Computed values

With r2SCAN ΔSCF on r2SCAN+rVV10 geometries, we obtain for a surface Pd atom (bonded to 9 Pd, and to Hf of the adsorbate; level with the adsorbate-free surface's top heavy atom; one of 2 alike) beside intact adsorbed Hf(NMe2)4 on bare Pd(111) (coverage 0.95 per nm²) (remark: its lab check passed, but had no case like this) a Pd 3d5/2 core-level binding energy relative to EF (calibrated against one experimental peak) of 335.35 eV, a XPS chemical shift of Pd 3d5/2 from the substrate component of 0.26 eV, a Pd 3d5/2 BE shift from the substrate line (initial-state part only) of -0.18 eV and a final-state relaxation term in BE(Pd 3d5/2) − BE(substrate Pd 3d5/2) of 0.44 eV.